First-principles data

DFT-r2SCAN gives a Ga atom (bonded to 5 O; 3.74 Å from the defect) at interstitial H (charge -1; as H on metal; nearest metals Ga at 1.6 Å, In at 2.1 Å, Zn at 2.6 Å, Zn at 3.2 Å and Zn at 3.3 Å) in non-crystalline InGaZnO4 formed by cooling at 3 kelvin per picosecond (remark: such values missed their lab check; a learned potential made the glass; usually not the lowest form at this charge; includes a lasting rearrangement of the glass) a gallium-71 quadrupolar coupling C_Q of 22.6 MHz and a quadrupole asymmetry parameter η of 0.38.